First-principles data

- Zr6Ti2Re(10-1) surface (C2/m): r²SCAN workfunction 3.40 eV
- Al3B4 (R-3m): LDA B0 167 GPa
- CsCu2Se2 (I4/mmm): r²SCAN enthalpy of formation -0.66 eV atom⁻¹
- RhSn(100) surface (P2_13): r²SCAN workfunction 4.44 eV
- K4TeO5 (P-1): r²SCAN energy separation to the next conduction band at the CBM 1.82 eV, closest approach in energy of the top valence band to the next lower band around the VBM 0.02 eV, minimum eigenvalue of the hole effective-mass tensor 4.62 mₑ, absolute VBM offset between spin channels 0.00 eV, energy separation between the highest and second-highest valence bands at the VBM k-point 0.15 eV
- Fe2Pt3Sn (Cmmm): r²SCAN B0 195 GPa
- magnesium dititanate (Cmc2_1): r²SCAN, of the electrons alone, at long wavelengths optical birefringence 0.124, refr. index 2.212; vs experiment: MgTi2O5 (Cmcm): refractive index = 2.11 (at 589 nm, least principal value)
- B2 YCu: r²SCAN+rVV10 mass per unit volume 6.18 g/cm^3, E_hull (compound itself excluded from the hull) 17 meV per atom, atomization energy per atom 4.45 eV atom⁻¹, electronic density of states at the Fermi level N(EF) 0.53 per eV per atom
- HfZr(20-21) surface (P-6m2): r²SCAN surface formation energy 1.92 J m⁻²
- Be7SiN6 (Pmm2): r²SCAN shear modulus 199 GPa, Young's modulus 466 GPa
- BaAu5 (P6/mmm): r²SCAN mass per unit volume 13.94 g/cm^3, E_hull (compound itself excluded from the hull) -38 meV per atom, atomization energy per atom 3.65 eV atom⁻¹, electronic density of states at the Fermi level N(EF) 0.48 per eV per atom
- LiCdAl3Sb4 (P-42m): r²SCAN+rVV10 net magnetization 0.00 μ_B/atom
- MgIn2S4 (Fd-3m), (310) surface: r²SCAN surface formation energy 0.58 J m⁻²
- Cs2RbTa3O6(BO3)2(021) surface (Amm2): r²SCAN surface formation energy 0.97 J m⁻²
- Rb2Li2Mg3H2F8 (I4/mmm): r²SCAN+rVV10 net magnetization 0.00 μ_B/atom
- CdI2-type iridium ditelluride: r²SCAN bandwidth of hyperbolic dispersion 0.00 eV, CIELAB chroma 4, L* value 74, CIELAB red–green component -1, b* -4, smallest eigenvalue of the plasma frequency tensor 4.19 eV